IrAgF₅ (C2/c)
functional: r2SCAN
4d orbital population per Ag atom (occupied states): 9.9
mean energy of the filled silver 4d states measured from the valence band edge: -1.14 eV
5d orbital population per Ir atom (occupied states): 6.5
mean energy of the filled iridium 5d states measured from the valence band edge: -3.32 eV
2p orbital population per F atom (occupied states): 5.5
mean energy of the filled fluorine 2p states measured from the valence band edge: -4.96 eV

Sn₂Ga₄In₅ (C2/m)
functional: r2SCAN
5s orbital population per In atom (occupied states): 1.3
centre of gravity of the occupied In 5s states with respect to the Fermi energy: -4.66 eV
5p orbital population per In atom (occupied states): 1.7
centre of gravity of the occupied In 5p states with respect to the Fermi energy: -3.63 eV
4s orbital population per Ga atom (occupied states): 1.2
centre of gravity of the occupied Ga 4s states with respect to the Fermi energy: -5.74 eV